Simulation summary

According to r²SCAN+rVV10, monoclinic Ca3Ge2SnTe6 in Pm has a magnetization M of 0.0 μB/atom.
At the HSE06 level, rhombohedral Mg3TeO6 (magnesium orthotellurate) in R-3 shows a magnetization M of 0.0 μB/atom.